Simulation summary

With DFT (LDA), we obtain for the (10$\bar{1}$0) facet of Al3 Co1 Sn2 Y3 (space group P$\bar{6}$2m) (18.6 Å film) (remark: doubtful: it includes the strain energy of another functional's geometry) a surface energy of 1.26 J/m2.

With DFT (PBEsol), we obtain for the (1 1 1) facet of dinickel boride (Ni$_{2}$B) (space group Fm$\bar{3}$m) (8.3 Å film) a surface energy of 2.07 J/m2.

Calculations on the (1 1 0) facet of Co4 Zn1 (space group I4/m) (7.8 Å film) with MACE-MPA-0 (machine-learned potential) yield a surface energy of 2.33 J/m2.

Calculations on the (11$\bar{2}$0) facet of Mg1 O1 Sc2 (space group R3m) (9.6 Å film) with r2SCAN+D3(BJ) yield a surface energy of 1.39 J/m2.

With DFT (PBEsol), we obtain for the (10$\bar{1}$0) facet of Ba1 O3 Pd1 (space group P6$_{3}$mc) (4.9 Å film) a surface energy of 0.50 J/m2.

With DFT (PBEsol), we obtain for the (11$\bar{2}$0) facet of Pd1 Pt1 (space group P$\bar{6}$m2) (9.5 Å film) a surface energy of 2.08 J/m2.

With DFT (LDA), we obtain for the (1 0 0) facet of Cu2 Hf1 Si2 (space group I4/mmm) (3.7 Å film) (remark: doubtful: it includes the strain energy of another functional's geometry) a surface energy of 2.30 J/m2.

With BEEF-vdW, we obtain for the (001) surface of BaIrP (space group Cmce) (15.4 Å film) (remark: doubtful: it includes the strain energy of another functional's geometry) a surface energy of 1.28 J/m2.

With DFT (PBEsol), we obtain for the (1 1 0) facet of B2 Ti1 W1 (space group Amm2) (4.4 Å film) a surface energy of 3.55 J/m2.

With r2SCAN+D3(BJ), we obtain for the (100) surface of InBi (space group P4/nmm) (12.2 Å film) (remark: doubtful: it includes the strain energy of another functional's geometry) a surface energy of 0.65 J/m2.

Calculations on the (101) surface of Pt3Cu4 (space group I4/mmm) (8.2 Å film) with MEAM (force field) yield a surface energy of 1.69 J/m2.

Calculations on the (11$\bar{2}$0) facet of Al1 Cu2 Ni1 (space group R3m) (3.9 Å film) with DFT (PBEsol) yield a surface energy of 1.87 J/m2.

With r2SCAN+rVV10, we obtain for the (1 0 0) facet of Ag2 K1 P1 Se4 (space group I$\bar{4}$2m) (13.7 Å film) a surface energy of 0.30 J/m2.

Calculations on the (1 0 0) facet of Mg1 Pb1 S2 (space group C2/m) (22.5 Å film) with r2SCAN+rVV10 (remark: doubtful: it includes the strain energy of another functional's geometry) yield a surface energy of 0.34 J/m2.

With optB88-vdW, we obtain for the (1 0 0) facet of Al4 Cu2 Ir2 Ru1 (space group I$\bar{4}$m2) (6.1 Å film) (remark: doubtful: it includes the strain energy of another functional's geometry) a surface energy of 0.87 J/m2.

Calculations on the (1 0 1) facet of Co5 Si1 (space group P4/mmm) (9.9 Å film) with DFT (PBEsol) yield a surface energy of 2.60 J/m2.

Calculations on the (010) surface of Au2Ag3 (space group Immm) (6.1 Å film) with MACE-MPA-0 (machine-learned potential) yield a surface energy of 0.82 J/m2.

Calculations on the (0 0 1) facet of Au5 Pd4 Sc1 (space group P$\bar{1}$) (6.1 Å film) with DFT (r2SCAN) yield a surface energy of 1.33 J/m2.

Calculations on the (110) surface of Ir2PtNiAl4 (space group P4mm) (10.4 Å film) with hybrid DFT (HSE06) (remark: doubtful: it includes the strain energy of another functional's geometry) yield a surface energy of 1.88 J/m2.

Calculations on the (1 0 0) facet of Ca1 Mg2 Zn9 (space group C2/m) (4.2 Å film) with DFT (PBEsol) yield a surface energy of 1.07 J/m2.

With DFT (LDA), we obtain for the (010) surface of InSn5 (space group Cmmm) (7.2 Å film) (remark: doubtful: it includes the strain energy of another functional's geometry) a surface energy of 0.64 J/m2.

Calculations on the (1 0 1) facet of Ag2 Co1 Cu2 (space group I4/mmm) (8.1 Å film) with DFT (r2SCAN) yield a surface energy of 1.60 J/m2.

With rMS-RPBEl, we obtain for the (1 1 0) facet of strontium pyroniobate (Sr$_{2}$Nb$_{2}$O$_{7}$) (space group C2/m) (11.2 Å film) (remark: doubtful: it includes the strain energy of another functional's geometry) a surface energy of 0.33 J/m2.

Calculations on the (0 0 1) facet of rock-salt silver fluoride (4.9 Å film) with DFT (PBEsol) yield a surface energy of 0.28 J/m2.

With DFT (PBEsol), we obtain for the (0 1 0) facet of As2 Ga1 In3 N2 (space group Cm) (9.6 Å film) a surface energy of 0.62 J/m2.

With SevenNet-l3i5 (machine-learned potential), we obtain for the (100) surface of LaRhNiSnSb (space group P4/nmm) (8.8 Å film) a surface energy of 0.87 J/m2.

With rev-vdW-DF2, we obtain for the (1 0 0) facet of Ga3 Rh1 Sr1 (space group I4mm) (13.0 Å film) (remark: doubtful: it includes the strain energy of another functional's geometry) a surface energy of 1.02 J/m2.

With DFT (PBEsol), we obtain for the (0 1 0) facet of Mo2 N3 (space group Cm) (17.1 Å film) a surface energy of 2.56 J/m2.

Calculations on the (110) surface of Fr3FeF6 (space group Fm-3m) (6.8 Å film) with DFT (r2SCAN) yield a surface energy of 0.19 J/m2.

Calculations on the (0 0 1) facet of Al1 F5 V1 (space group Immm) (11.3 Å film) with GAM (remark: doubtful: it includes the strain energy of another functional's geometry) yield a surface energy of 0.96 J/m2.

Calculations on the (0 0 1) facet of Nb1 Sn1 Zr1 (space group I4/mmm) (15.4 Å film) with DFT (PBEsol) yield a surface energy of 1.40 J/m2.

Calculations on the (1 0 0) facet of Co1 Nd1 Sb2 (space group P4/nmm) (4.3 Å film) with vdW-DF2 (remark: doubtful: it includes the strain energy of another functional's geometry) yield a surface energy of 0.34 J/m2.